Simulation summary

Pca21-phase HfO2 doped with 3.12% Y and 3.12% Sc (cation-site basis) and containing 1.56% compensating O vacancies (O-site basis), no applied stress, random alloy modelled by one Hf30YScO63 SQS, single-domain, axis convention: 1 the longest axis, 3 parallel to P on the fluorite-referenced branch
functional: DFT (PBEsol)
remark: not checked against measurements
stiffness matrix element C11: 375 GPa
stiffness matrix element C22: 384 GPa
stiffness matrix element C33: 382 GPa
stiffness matrix element C23: 130 GPa
stiffness matrix element C13: 118 GPa
stiffness matrix element C12: 150 GPa

a single Ru adatom on Mo(110) with Ge in a quarter of its top layer
functional: transition-state theory on RPBE with r²SCAN+rVV10's prefactor
remark: not checked against measurements; the added element's arrangement is assumed
per-path rate constant for hopping in the lowest-barrier direction at 25 °C: 11 s⁻¹
per-path rate constant for hopping in the lowest-barrier direction at 100 °C: 1900 s⁻¹
per-path rate constant for hopping in the lowest-barrier direction at 250 °C: 680000 s⁻¹
per-path rate constant for hopping in the lowest-barrier direction at 400 °C: 1.8e+07 s⁻¹

the gas-phase ion-pair formation e⁻ + RuCp(SiH3)(CO)2 → RuCp(CO)2⁺ + SiH3⁻ + e⁻
functional: r²SCAN-D4//ωB97X-D3(BJ)
remark: not checked against measurements
thermodynamic energy threshold E_thr at 0 K: 8.74 eV

CHCHCH adsorbed on Al-terminated θ-CuAl2(001)
functional: rev-vdW-DF2
remark: this method missed its lab check
formation energy with CH4(g) and H2(g) as reference states: 2.93 eV

low quartz (SiO2), antimony substituting for silicon, net magnetization 1 μB (q = 0), 0 μB (q = -1), metastable geometry for q = 0
functional: HSE06 hybrid DFT
remark: such values missed their lab check
ΔE_rel at q = 0, initial geometry q = -1: 1.38 eV
electron–phonon coupling strength (Huang–Rhys factor) in charge state 0, from the geometry of charge state -1: 53
energy of the effective phonon mode at charge 0, 1D configuration coordinate for the 0/-1 transition: 21 meV
ΔE_rel at q = -1, initial geometry q = 0: 1.57 eV
electron–phonon coupling strength (Huang–Rhys factor) in charge state -1, from the geometry of charge state 0: 48
energy of the effective phonon mode at charge -1, 1D configuration coordinate for the 0/-1 transition: 27 meV

aqueous [Al(C2H4NO2)(OH)(H2O)3]⁺ ion, octahedral, singlet, ligand bound by 1 amine N and 1 carboxyl O; ligand, in any protonation state: glycinate
functional: B3LYP-D4/C-PCM with no outer waters
aluminum–carboxyl oxygen bond length: 1.875 angstrom
aluminum–amine nitrogen bond length: 2.022 angstrom
bond distance between aluminum and the hydroxyl oxygen: 1.772 angstrom
shortest bond distance between aluminum and an aqua ligand: 1.965 angstrom
longest Al–O(H2O) bond: 1.990 angstrom

isolated neutral As–Xe atom pair, lowest-energy state found, separate α and β spatial orbitals
functional: scalar-relativistic r²SCAN
S² expectation value at an internuclear distance of 3.5 Å: 3.75
S² expectation value at an internuclear distance of 3.75 Å: 3.75

gas-phase dissociation MoCl3(PMe3)⁻ → MoCl2(PMe3)⁻ + Cl
functional: ωB97M-V//ωB97X-D3(BJ)
remark: not checked against measurements; a ground state's spin is unsure
dissociation energy D_0: 4.98 eV

CdTe (F-43m), CTB on (111), rotation-type twin, biaxially compressed by 2% in the fault plane
functional: r2SCAN meta-GGA
remark: not checked against measurements
fault energy per unit area: 3.4 mJ/m²

the reaction HCl* → Cl* + H* on W(110)
functional: rev-vdW-DF2
remark: the saddle is mainly another motion than the bond's breaking
d(Cl–H) at the transition state for the bond being cleaved: 1.32 angstrom
magnitude of the imaginary vibrational wavenumber at the saddle point, slab kept rigid: 234 1/cm
Q_ads^TS (Bader, net): -0.03 e

wurtzite AlN (P63mc), Mg on Al's site next to a vacancy of Al, in its lowest form at each charge
functional: HSE06 hybrid DFT
remark: the spin is unsure; not checked against measurements
ΔE^f (q = -1, E_F = E_v, hydrostatic, ΔV/V_0 = -1.5%): 171 meV
ΔE^f (q = -1, E_F = E_v, hydrostatic, ΔV/V_0 = +1.5%): -187 meV
change in defect formation energy at -2% biaxial strain in the (001) plane for charge state -1, with the Fermi level at the VBM: 500 meV
change in defect formation energy at +2% biaxial strain in the (001) plane for charge state -1, with the Fermi level at the VBM: -654 meV
change in defect formation energy at -1% strain under uniaxial stress along [100] for charge state -1, most favorable orientation, Fermi level at the VBM: 98 meV
change in defect formation energy at +1% strain under uniaxial stress along [100] for charge state -1, most favorable orientation, Fermi level at the VBM: -118 meV

Ru(0001) surface with a 1/4 ML p(2×2) oxygen adlayer in hcp hollow sites, C atom (bonded to 2 H, N and C; C-N 1.48 Å, C-C 1.54 Å) of intact adsorbed trimethyl(pyrrolidino)silane, coverage 0.99 × 10¹⁴ cm⁻²
functional: r²SCAN on r²SCAN+rVV10 geometries
net Bader charge of the carbon atom in the ground state: 0.34 e

InMe3 adsorbed on chlorinated rutile TiO2(110), with 2.6 terminal Cl and 2.6 bridging Cl per nm², intact molecule, surface coverage 0.87 nm^-2
functional: r²SCAN+rVV10
remark: partly dissociated, with a bond stretched by over 18%; at best metastable, as a reacted form is lower in r2SCAN+rVV10
shortest In-Cl bond length between adsorbate and surface: 2.58 angstrom
shortest C-Ti bond length between adsorbate and surface: 2.13 angstrom
largest In-C bond length change, adsorbed minus free molecule: 0.533 angstrom

amorphous HfO2 surface bearing 6.7 OH groups per nm², reaction O-H* + HfCp(NMe2)3 → O-Hf(C5H5)(NMe2)2* + HNMe2 (HfCp(NMe2)3 = (cyclopentadienyl)tris(dimethylamido)hafnium) at a full inhibitor layer of acetylacetone (enol) (bound by Hacac + OH* → C5H7O2* + H2O; 3.3 per nm²), less one molecule per cell,, 10 Pa gas pressure, 1.19 nm² cell
functional: transition-state theory on r²SCAN+rVV10
remark: not checked against measurements; a surface atom is drawn up, over an unknown barrier; an unconfirmed saddle; one patch of a glass that a learned potential made; with estimated vibrations
Arrhenius activation energy at 250 °C, relative to the adsorbed state: 1.49 eV
log10 of the first-order pre-exponential factor for reaction of the adsorbed species in s⁻¹ at 250 °C: 10.6
base-10 logarithm of the unimolecular rate constant from the adsorbed state in s⁻¹ at 250 °C: -3.8
lg(k_rev/s⁻¹), T = 250 °C: 10.9
log10 γ (γ = reaction probability per collision) at 250 °C: -16.9

substitutional P at a lattice site 2.2 Å below the stepped Rh(211) surface
functional: rev-vdW-DF2
remark: this method missed its lab check on pure metals
E_subst for P replacing Rh, with μ(P) = E(PH3, gas) − (3/2)E(H2, gas) and μ(Rh) = E(solid Rh) per atom: -0.84 eV
seg. energy (ref. like site at depth 4.5 Å, negative favors this site): -0.47 eV

isolated neutral Ge–Br atom pair, lowest electronic state found, interaction energy divided by the bare nuclear Coulomb repulsion
functional: scalar-relativistic r²SCAN
remark: not checked against measurements
screening function at r = 0.6 Å: 0.0377
screening function at r = 0.7 Å: 0.0246
screening function at r = 0.8 Å: 0.0162
screening function at r = 0.9 Å: 0.0110
screening function at r = 1 Å: 0.00774
screening function at r = 1.1 Å: 0.00551

amorphous Si3N4 with 4.3 NH2 and 4.3 NH per nm², reaction N-H* + EtI → N-C2H5* + HI (EtI = iodoethane), 1.16 nm² cell
functional: optB88-vdW//r²SCAN+rVV10
remark: r2SCAN+rVV10 missed its lab check on barriers; its edge-sharing tetrahedra may be unusually reactive; one patch of a glass that a learned potential made; the slab has a lower form
activation barrier from the adsorbed state: 1.17 eV
ΔE‡ relative to the separated reactants: 0.52 eV

amorphous In-Ga-Zn oxide (In:Ga:Zn = 10:1:1), In atom (bonded to 5 O; 3.11 Å from the defect) at interstitial H (charge -1; as H on metal; nearest metals In at 1.9 Å, In at 2.0 Å, Ga at 2.8 Å, Ga at 3.0 Å and In at 3.1 Å)
functional: HSE06 on r²SCAN geometries
remark: such values missed their lab check, which had only other elements; a learned potential made the glass; usually not the lowest form at this charge
¹¹⁵In quadrupolar coupling constant C_Q: 151 MHz

NH on O-precovered Ir(111) (quarter monolayer, fcc hollows, 2×2 periodicity), intact molecule, surface coverage 0.98 nm^-2
functional: r²SCAN+rVV10
E_def,surf: 0.27 eV
energy cost of distorting the adsorbate from its free geometry to its adsorbed geometry: 0.01 eV
adsorbate-slab interaction energy, excluding deformation energies: -4.56 eV
change in nonlocal dispersion energy on adsorption: -0.17 eV
change in zero-point energy upon adsorption: 0.21 eV
highest harmonic vibrational frequency of the adsorbate: 3476 1/cm

an isolated pair of neutral Li and Sr atoms, lowest electronic state found, the interaction energy over the bare nuclei's repulsion
functional: scalar-relativistic r²SCAN
remark: not checked against measurements
screening function at r = 0.8 Å: 0.0367
screening function at r = 0.9 Å: 0.0285
screening function at r = 1 Å: 0.0220
screening function at r = 1.1 Å: 0.0169
screening function at r = 1.2 Å: 0.0129
screening function at r = 1.3 Å: 0.00991

amorphous In-Ga-Zn oxide (In:Ga:Zn = 1:3:2), O atom (bonded to 1 In, 1 Ga and 1 Zn; 3.71 Å from the defect) at interstitial H (charge +1; as a hydroxyl; nearest metals Ga at 2.5 Å, In at 2.6 Å, Zn at 2.7 Å, Ga at 2.9 Å and Ga at 3.3 Å)
functional: LAK on r²SCAN geometries
remark: such values missed their lab check; a learned potential made the glass
electric quadrupole coupling constant C_Q of the O-17 nucleus: 4.18 MHz

GaN, aluminum substituting for gallium complexed with interstitial fluorine, charge +1, Cs symmetry, local vibrational mode: the 3rd highest of 7, mainly a stretch of N-F
functional: r2SCAN meta-GGA
remark: may lie within the host's longitudinal optical band
fractional contribution of the defect's fluorine atom to the kinetic energy of the mode: 0.25
fraction of the mode's kinetic energy on an N atom 1.85 Å from the defect's Al (larger fraction of 2 such atoms): 0.19
mode kinetic energy fraction on N at 1.85 Å from the defect Al atom (lower value of 2 such neighbors): 0.17
normalized kinetic energy distribution (KED) weight in the mode for a neighboring N atom 1.87 Å away from the defect's Al: 0.16
normalized kinetic energy distribution (KED) weight in the mode for a neighboring N atom 1.53 Å away from the defect's F: 0.10
mode KE fraction on one nearby N: 0.03

isolated neutral Na–Xe atom pair, lowest state found, head-on (180° c.m. scattering), c.m. energies
functional: scalar-relativistic CCSD(T)
remark: not checked against measurements
internuclear separation at closest approach for E = 1000 eV: 0.525 angstrom

SrPb (Cmcm), r2SCAN structure, axes c < a < b
functional: DFT (PBEsol)
mean Fermi velocity v_F: 5.80 ×10⁵ m/s